Computed values

LDA gives the (100) surface of CaNiAsN in P4/nmm (5.5 Å film) (remark: doubtful: it includes the strain energy of another functional's geometry) a surface energy of 1.4 J/m2.
LDA predicts that the (11-20) surface of CdS in R3m (4.1 Å film) (remark: doubtful: it includes the strain energy of another functional's geometry) has a surface energy of 0.4 J/m2.
WC predicts that the CoNiAs(110) surface in F4̄3m (5.7 Å thick layer) (remark: doubtful: it includes the strain energy of another functional's geometry) has a surface energy of 1.7 J/m2.
r2SCAN+SOC gives the Zr₃Ta₂AlC₂(112̄0) surface in P3m1 (7.9 Å thick layer) (remark: doubtful: it includes the strain energy of another functional's geometry) a surface energy of 2.3 J/m2.
EAM (force field) gives the Ta₃W₂Mo₃(010) surface in Immm (9.0 Å thick layer) a surface energy of 2.2 J/m2.
PET-MAD-S 1.6 (machine-learned potential) gives the V₅Ir(100) surface in Cmmm (8.5 Å thick layer) a surface energy of 2.8 J/m2.
HSE06 predicts that the (001) surface of scheelite-type ScVO4 in I41/a (10.5 Å film) has a surface energy of 0.5 J/m2.
r²SCAN gives the (101) surface of Y4Ag in I4/mmm (3.5 Å film) a surface energy of 1.1 J/m2.
MACE-MPA-0 (machine-learned potential) predicts that the (11-20) surface of InAl3As2Sb2 in P3m1 (8.5 Å film) has a surface energy of 0.3 J/m2.
SevenNet-0 (machine-learned potential) gives the (010) surface of AgCd2GaSe4 in Cm (10.4 Å film) a surface energy of 0.2 J/m2.
MEAM (force field) gives the CrCo₅(100) surface in C2/m (11.0 Å thick layer) a surface energy of 2.0 J/m2.
r2SCAN+SOC predicts that the BaAg₄Sb₂(100) surface in P4₂/mnm (12.7 Å thick layer) has a surface energy of 0.5 J/m2.
PBEsol gives the tetragonal YC₂(001) surface (9.2 Å thick layer) a surface energy of 1.2 J/m2.
HSE06 predicts that the (001) surface of TiGaAl in I41/amd (12.0 Å film) (remark: doubtful: it includes the strain energy of another functional's geometry) has a surface energy of 1.7 J/m2.
BEEF-vdW predicts that the (11-20) surface of YAlCO in P63mc (6.9 Å film) (remark: doubtful: it includes the strain energy of another functional's geometry) has a surface energy of 1.6 J/m2.
SG4 predicts that the (11-20) surface of Ti2TaCu6 in P6/mmm (10.9 Å film) (remark: doubtful: it includes the strain energy of another functional's geometry) has a surface energy of 2.5 J/m2.
r²SCAN gives the NbNi₂Al₃(110) surface in P4/mmm (6.0 Å thick layer) a surface energy of 1.9 J/m2.
r²SCAN predicts that the FeF₂(110) surface in C2/m (12.0 Å thick layer) (remark: not the ground state; doubtful: it includes the strain energy of another functional's geometry) has a surface energy of 0.4 J/m2.
PBEsol gives the LiC₂HO₂(010) surface in P1̄ (14.1 Å thick layer) a surface energy of 0.3 J/m2.
r²SCAN gives the (010) surface of Y6C2N in C2/m (5.3 Å film) a surface energy of 1.5 J/m2.
LDA gives the V₃Mo(001) surface in Cmcm (8.6 Å thick layer) (remark: doubtful: it includes the strain energy of another functional's geometry) a surface energy of 2.9 J/m2.
SevenNet-l3i5 (machine-learned potential) gives the (10-11) surface of Mg6PtAg2 in P-3m1 (14.7 Å film) a surface energy of 0.5 J/m2.
CHGNet 0.3.0 (machine-learned potential) predicts that the TiGa(001) surface in I4₁/amd (14.4 Å thick layer) has a surface energy of 1.1 J/m2.
vdW-DF-cx predicts that the MnNi₅(100) surface in Cmmm (5.2 Å thick layer) (remark: doubtful: it includes the strain energy of another functional's geometry) has a surface energy of 3.0 J/m2.
PBEsol gives the RhPtCu₄(110) surface in P4/mmm (5.7 Å thick layer) a surface energy of 2.1 J/m2.
r²SCAN predicts that the (110) surface of Fr2TeS2 in Cmc21 (19.2 Å film) has a surface energy of 0.2 J/m2.
r²SCAN gives the CoPTe(010) surface in Pca2₁ (11.6 Å thick layer) a surface energy of 0.6 J/m2.
HSE06 gives the Sc₄AgIn₂Ga(101̄0) surface in R3̄m (7.0 Å thick layer) (remark: doubtful: it includes the strain energy of another functional's geometry) a surface energy of 1.2 J/m2.
r2SCAN+SOC gives the (110) surface of RuH in Fm-3m (8.4 Å film) (remark: doubtful: it includes the strain energy of another functional's geometry) a surface energy of 2.3 J/m2.
r²SCAN gives the Zr₆PdSe₂(101̄0) surface in P6̄2m (19.3 Å thick layer) a surface energy of 1.3 J/m2.
BEEF-vdW gives the Ti₃MoRu₂(101) surface in P4/mmm (11.6 Å thick layer) (remark: doubtful: it includes the strain energy of another functional's geometry) a surface energy of 2.7 J/m2.
PBEsol predicts that the Ba₂IrO₃(010) surface in Immm (8.0 Å thick layer) has a surface energy of 1.0 J/m2.